Simulation summary

Ni2P2O7 in C2/m | r2SCAN+U | electron density of states mass 11 m_e | effective density of conduction states at 300 K 8.8e+20 per cm³ | distance to the next conduction band of its spin 0.03 eV | hole mass 5.0 m_e | hole density of states mass 6.5 m_e | effective density of valence states at 300 K 4.1e+20 per cm³